Computed values

hexagonal TiN (P-62m)
functional: HSE06
ΔHf: -1.4 eV/atom
measured: TiN (Fm-3m): formation enthalpy -337.86 kJ/mol (298 K)